Formula  Symmetry  Case  Functional  Remark  Result
Li4NbO4  I4/m  +3% uniaxial strain along [100]  PBE  -  strain energy E_s 2.223 meV per atom; σ (uniaxial, tension positive) 2.200 GPa
FeNaO2  R-3m, no. 166  uniaxial strain ∥ [0001]: +0.8%  CHGNet 0.3.0 (machine-learned potential)  -  strain energy E_s 0.236 meV per atom; σ (uniaxial, tension positive) 0.857 GPa
ordered AlAs0.75Sb0.25  R3m, no. 160  ε_biax = -2% in the (0001) plane  PBE  -  strain energy E_s 9.021 meV per atom; average in-plane normal stress (+ tensile, − compressive) -2.926 GPa
monoclinic WO3  P21/c, no. 14  uniaxial strain ∥ [010]: +1%  PET-MAD-S 1.6 (machine-learned potential)  doubtful  strain energy E_s 0.593 meV per atom; σ (uniaxial, tension positive) 0.338 GPa
ordered Ta0.5Nb0.5N  C2/m, no. 12  sheared by +3% between the [001] and [010] axes  PET-OMat-S (machine-learned potential)  -  strain energy E_s 4.205 meV per atom; stress in shear 4.057 GPa
Li4AgCl5  R-3m  -1% uniaxial strain along [11-20]  LDA  -  strain energy E_s 0.275 meV per atom; σ (uniaxial, tension positive) -0.528 GPa
ordered TiSi0.5Ge0.5  Pmmm, no. 47  (001) biaxial strain, ε_∥ = +3%, ε_⊥ = 0  PBE  doubtful  strain energy E_s 25.99 meV per atom
PbSiGe2  P-4m2, no. 115  ε_biax = -0.5% in the (001) plane  PET-MAD-S 1.6 (machine-learned potential)  -  strain energy E_s 0.374 meV per atom; average in-plane normal stress (+ tensile, − compressive) -0.459 GPa
SnO2  P3121, no. 152  ε_biax = +1% in the (10-10) plane  PBE  -  strain energy E_s 0.310 meV per atom; average in-plane normal stress (+ tensile, − compressive) 0.323 GPa
ordered Ta0.25Nb0.75C  P-6m2, no. 187  ε_biax = +0.8% in the (0001) plane  CHGNet 0.3.0 (machine-learned potential)  -  strain energy E_s 1.872 meV per atom; average in-plane normal stress (+ tensile, − compressive) 2.896 GPa
Sb2Se3  Pnma, no. 62  uniaxial strain ∥ [010]: -1.5%  PBE+D3(BJ)  -  strain energy E_s 1.267 meV per atom; σ (uniaxial, tension positive) -1.020 GPa
KH2PO3Te  Cm, no. 8  uniaxial strain ∥ [010]: +2.4%  PET-MAD-S 1.6 (machine-learned potential)  -  strain energy E_s 1.090 meV per atom; σ (uniaxial, tension positive) 0.875 GPa
HgCd6Te7  R3m, no. 160  uniaxial strain ∥ [0001]: +3%  PET-OMat-S (machine-learned potential)  -  strain energy E_s 5.009 meV per atom; σ (uniaxial, tension positive) 1.473 GPa
WZ InP  -  uniaxial strain ∥ [1-100]: +1.6%  r2SCAN  -  strain energy E_s 1.734 meV per atom; σ (uniaxial, tension positive) 1.502 GPa
ordered GeS0.5Se0.5  Pmc21, no. 26  ε_biax = -1.5% in the (001) plane  LDA  -  strain energy E_s 3.732 meV per atom; average in-plane normal stress (+ tensile, − compressive) -1.994 GPa
ordered AlP0.5Sb0.375As0.125  R3m, no. 160  ε_biax = -3% in the (0001) plane  LDA  doubtful: it includes the strain energy of another functional's geometry  strain energy E_s 10.26 meV per atom
Ni3Ag3Sn2  P4mm  +3% shear strain between [110] and [001]  MACE-MPA-0 (machine-learned potential)  -  strain energy E_s 1.346 meV per atom; stress in shear 0.881 GPa
cubic ZnS  -  sheared by +3.6% between the [001] and [110] axes  PET-MAD-S 1.6+D3(BJ) (machine-learned potential)  -  strain energy E_s 3.687 meV per atom; stress in shear 1.724 GPa
Ga6P3As2Sb  Cm, no. 8  (010) biaxial strain, ε_∥ = +2%, ε_⊥ = 0  PBEsol  -  strain energy E_s 8.944 meV per atom; average in-plane normal stress (+ tensile, − compressive) 3.202 GPa
YScInN3  P3m1  +1.6% biaxial strain in the (10-10) plane, other dimensions held  PET-OMat-S (machine-learned potential)  -  strain energy E_s 7.913 meV per atom; average in-plane normal stress (+ tensile, − compressive) 5.900 GPa
SiGe2N4  I-42d, no. 122  ε_biax = -1.5% in the (001) plane  PET-OMat-S (machine-learned potential)  -  strain energy E_s 4.502 meV per atom; average in-plane normal stress (+ tensile, − compressive) -4.309 GPa
B3Al2Sb5  I-4m2  -0.5% biaxial strain in the (001) plane  CHGNet 0.3.0 (machine-learned potential)  doubtful: it relaxed to a cell whose proportions differ from the given one's by over 8%  strain energy E_s 0.148 meV per atom; average in-plane normal stress (+ tensile, − compressive) -0.151 GPa
ordered AlSe0.5S0.5  P-6m2, no. 187  ε_biax = -3.6% in the (0001) plane  PET-OMAD-S+D3(BJ) (machine-learned potential)  -  strain energy E_s 24.05 meV per atom; average in-plane normal stress (+ tensile, − compressive) -5.213 GPa
InCuTe2  C2/m, no. 12  (100) biaxial strain, ε_∥ = +1%, ε_⊥ = 0  MACE-MPA-0 (machine-learned potential)  -  strain energy E_s 1.591 meV per atom; average in-plane normal stress (+ tensile, − compressive) 0.967 GPa
MoS2  -  ultrathin sheet, uniaxial Δa/a_0 = +3% at fixed transverse dimensions, with a the shortest lattice vector  PET-OMAD-S (machine-learned potential)  -  strain energy E_s 9.696 meV per atom; 2D uniaxial stress σ (positive in tension) 3.565 N/m
ordered In0.5GaAl0.5O3  R3, no. 146  uniaxial strain ∥ [0001]: +3%  MACE-MPA-0 (machine-learned potential)  -  strain energy E_s 6.947 meV per atom; σ (uniaxial, tension positive) 7.305 GPa
GeSi2O6  C2  -0.8% uniaxial strain along [001]  rigid-ion Morse (force field)  -  strain energy E_s 0.208 meV per atom; σ (uniaxial, tension positive) -0.590 GPa
ordered Ga0.5Al1.5O3  R3, no. 146  sheared by +2.25% between the [1-100] and [11-20] axes  PBE+D3  doubtful: it includes the strain energy of another functional's geometry  strain energy E_s 1.934 meV per atom
Al7Ni  P-6m2, no. 187  ε_biax = +1.5% in the (0001) plane  PET-OMat-S (machine-learned potential)  -  strain energy E_s 2.796 meV per atom; average in-plane normal stress (+ tensile, − compressive) 1.756 GPa
rutile TiO2  P42/mnm, no. 136  ε_biax = +1.5% in the (001) plane  r2SCAN  -  strain energy E_s 5.001 meV per atom; average in-plane normal stress (+ tensile, − compressive) 5.438 GPa
ordered Ga1.5Al0.5O3  Cm, no. 8  sheared by +3% between the [100] and [010] axes  GFN1-xTB (tight binding)  -  strain energy E_s 2.407 meV per atom; stress in shear 2.323 GPa
RhRu11  Amm2, no. 38  ε_biax = -2.4% in the (010) plane  PET-OMat-S (machine-learned potential)  -  strain energy E_s 31.26 meV per atom; average in-plane normal stress (+ tensile, − compressive) -15.81 GPa